Formula; Space group; System; Method; Remark; Result
Mg₃Hg₂Te₅; R3m; -; r2SCAN+SOC; -; calculated band gap 0.55 eV
Zr3Sc2Zn; P4/mmm; -; LDA (VWN); -; calculated band gap 0.00 eV
InAl₃Sb₂As₂; Cm; -; hybrid DFT (HSE06); -; calculated band gap 0.60 eV
Ti2CrN; R-3m; -; optB86b-vdW+SOC; -; "density of states within about 0.2 eV of the Fermi level 0.917 states/eV per atom; largest spin moment on one atom 1.572 μB; largest orbital moment on one atom, in size 0.021 μB"
Ga2BP3; P3m1; -2.25% biaxial strain in the (0001) plane, other dimensions held; PBEsol+D3(BJ); -; calculated smallest direct gap 1.150 eV
Al5AsSb4; Imm2; at 1 GPa; DFT (PBEsol); -; calculated smallest direct gap 0.864 eV
Ca₂MgNi₂; Immm; -; DFT (r2SCAN); without LO-TO splitting; top optical phonon 251 cm⁻¹
CsK2Rb2F5; C2/m; -2% uniaxial strain along [001]; DFT (r2SCAN); without LO-TO splitting; top optical phonon 248 cm⁻¹
Fe5Al4Si; P4/mmm; -1.5% biaxial strain in the (110) plane; PET-OMat-S (machine-learned potential); -; lowest optical phonon at the zone centre (negative if imaginary) 102.8 cm⁻¹
Sr3CaSn2O8; Pm; -; DFT (r2SCAN); -; volume 14.4 Å³ per atom
ZrPt₈; I4/mmm; on the lattice of WPt8; DFT (r2SCAN); -; lowest optical phonon at the zone centre (negative if imaginary) 95.64 cm⁻¹
Lu₁₀CuAu; I4/mmm; -1.2% uniaxial strain along [001]; DFT (PBEsol); -; volume 24.9 Å³ per atom
Cu₄Zn₃Al; I4/mmm; -; DFT (r2SCAN); -; lowest optical phonon at the zone centre (negative if imaginary) 81.75 cm⁻¹
Ca₂Ni; I4/mcm; -; DFT (r2SCAN); -; "density of states within about 0.2 eV of the Fermi level 0.613 states/eV per atom; Drude plasma energy (mean over directions) 3.263 eV; Drude plasma energy (in the basal plane) 3.055 eV; Drude plasma energy (along c) 3.643 eV; resistivity times mean free path, ρλ (mean over directions) 19.56 10⁻¹⁶ Ω m²; resistivity times mean free path, ρλ (in the basal plane) 22.02 10⁻¹⁶ Ω m²"
CaSr₄Se₃S₂; Cm; -; sX-LDA; -; calculated smallest direct gap 3.113 eV
YInSi₂O₇; C2; -; DFT (PBEsol); -; volume 12.5 Å³ per atom